DFT results

Crystal; Symmetry; System; Theory; Remark; Result
interstitial O in non-crystalline InGaZnO4; -; at a site where it rests at charge 0 as a peroxide ion, with O bonded to In at 2.24 Å, In at 2.25 Å, In at 2.30 Å, and O bonded to Ga at 2.09 Å, Ga at 2.32 Å, Fermi level at the conduction band minimum, against ½O2; HSE; "a learned potential made the glass; not checked against measurements, and a related check on crystals missed; one site in one model"; "E^f (q = 0) 1.14 eV; E^f (q = -2) -0.98 eV"
a-Si3N4 slab terminated by NH2 (4.3 nm⁻²) and NH (4.3 nm⁻²); -; "(cyclopentadienyl)tris(dimethylamido)hafnium adsorbed on a full inhibitor layer of butyltrihydroxysilane (bound by Si(nBu)(OH)3 + NH2* → SiC4H11O3* + NH3; 3.4 per nm²), A = 1.16 nm², P = 10 Pa"; transition-state theory on ωB97M-V//r²SCAN+rVV10; "not checked against measurements; one patch of a glass that a learned potential made; the slab has a lower form; with estimated vibrations"; log10 of the equilibrium fractional coverage of the molecular (non-dissociated) precursor state at 250 °C, ignoring its reactions -7.5
a single Rh adatom on one layer of pseudomorphic Cu on Rh(111); -; -; transition-state theory on RPBE with PBEsol's prefactor; "not checked against measurements; the added element's arrangement is assumed; only a scale, as the barrier is under 3 kT"; "hopping rate per path in the easiest direction at 100 °C 1.8e+11 s⁻¹; hopping rate per path in the easiest direction at 250 °C 4e+11 s⁻¹; hopping rate per path in the easiest direction at 400 °C 6.3e+11 s⁻¹"
amorphous SiO2 with 4.1 OH groups/nm²; -; "C atom (in a molecule with no bond to the surface; bonded to 3 H and Si; one of 3 alike) of intact adsorbed SiMe3(NMe2), adsorbate coverage of 0.69 per nm²"; r²SCAN ΔSCF on r²SCAN+rVV10 geometries; "not checked against measurements; one small patch, and a learned potential made the glass; the surface is metastable, as it has a lower form"; "E_B(C 1s) − E_B(C 1s of C bonded to 3 H and one Si in SiMe3(NMe2) gas) -0.27 eV; C 1s core-electron binding-energy shift excluding final-state relaxation, relative to C coordinated by 3 H and Si in gas-phase SiMe₃(NMe₂) 0.44 eV; relaxation contribution to the C 1s XPS chemical shift (referenced to C with 3 H and one Si as bonded neighbors in TMSDMA vapor) -0.71 eV"
amorphous In-Ga-Zn oxide (In:Ga:Zn = 2:1:2); -; "Zn atom (bonded to 4 O; 3.71 Å from the defect) at interstitial H (charge -1; as a hydroxyl; nearest metals Zn at 2.3 Å, Ga at 2.5 Å, Ga at 2.5 Å, Zn at 2.6 Å and Zn at 2.8 Å)"; LAK on r²SCAN geometries; "such values missed their lab check; a learned potential made the glass; metals trap two of the electrons, and in HSE06 such forms are almost never as stable as charge +1"; ⁶⁷Zn NMR quadrupolar coupling parameter C_Q 11.3 MHz
AlH2Cl(ads) on IrAl(110) with Al/Ir termination; -; -; RPBE//rev-vdW-DF2; "the same calculation in rev-vdW-DF2 missed its lab check; a bond is so stretched that an adsorbate may be little more than its pieces"; "adsorption energy ΔE_ads (exothermic negative) -3.09 eV; formation energy, ΔE_form, using solid Al, HCl gas and H2 gas as references -3.30 eV"
B2 LuMg; #221; -; PBEsol + Boltzmann transport with electron-phonon scattering; the same calculation in r2SCAN missed its lab check on Hall coefficients for a constant mean free path; "ordinary Hall coefficient R_0 in the weak-field limit at 295 K (negative for electron-like carriers) -1.46 ×10⁻¹⁰ m³/C; 295 K carrier Hall mobility (phonon scattering only) 5.8 cm²/(V s)"
the reaction H2* → 2 H* on Ru(10-15) precovered with 2.4 (EtCp) per nm²; -; 1.69 nm² cell; harmonic transition-state theory on RPBE//rev-vdW-DF2; -; "common logarithm of the rate constant of the back reaction in s⁻¹ per site, at 300 °C and unit coverages 7.0; log10 of the reactive uptake coefficient at 300 °C, excluding site blocking by the layer -2.8"